DFT (PBEsol) run on tetragonal gadolinium tin nitride GdSnN [P4/nmm, no. 129], P = 1 GPa finished: min. optical phonon freq. at Γ (imag. as negative) = 40.53 cm-1
DFT-LDA run on monoclinic VMoSiGe3 [Cm, no. 8] finished: electronic density of states near the Fermi level (within about 0.4 eV) = 0.372 states/eV per atom
DFT (PBEsol) run on CaYSeS [R3m] finished: Debye temperature from elastic constants = 378.6 K
PET-OMAD-S (machine-learned potential) run on tetragonal intermetallic W2IrNi [P4/mmm, no. 123] finished: Voigt–Reuss–Hill shear modulus = 140.0 GPa, aggregate Young's modulus Y (VRH) = 362.7 GPa, C11 = 563.2 GPa, C12 = 137.6 GPa, C13 = 213.8 GPa, C33 = 410.9 GPa
hybrid DFT (HSE06) run on tetragonal strontium cobalt gallium germanide Sr2Co2GaGe [P4mm, no. 99], at the lattice parameters of Sr2Ir2GaGe (remark: doubtful: the cells may be in different spin or electronic states, so their differences needn't come from the stated change) finished: min. optical phonon freq. at Γ (imag. as negative) = -192.3 cm-1
DFT-LDA run on rhombohedral intermetallic KMg4Bi3 [R-3m, no. 166] finished: atomic volume = 30.7 Å³ per atom
N12 run on trigonal Sb3GaN4 [P3m1, no. 156] finished: atomic volume = 15.0 Å³ per atom
DFT (r2SCAN) run on CuAu-type In0.5Ga0.5As, [001] axis strained uniaxially by +2% finished: lattice thermal conductivity (κ_xx + κ_yy + κ_zz)/3 at 300 K = 20.98 W m⁻¹ K⁻¹, lattice thermal conductivity perpendicular to the c axis at 300 K = 21.55 W m⁻¹ K⁻¹, κ_L,c(300 K) = 19.84 W m⁻¹ K⁻¹, directionally averaged lattice thermal conductivity at 300 K without isotope scattering = 21.10 W m⁻¹ K⁻¹ [experiment: unstrained In0.5Ga0.5As (alloy, F-43m): thermal conductivity = 0.05 W/(cm K), or 5 W/(m K) (polycrystal, lattice part, minimum of the alloy series)]